Simulation summary

La₂ScO₂ (No. 139) / PBEsol / calculated band gap 0.00 eV
Na₂TaNbO₆ (No. 123), ε_[110] = +3.6%, uniaxial / LDA / calculated band gap 1.60 eV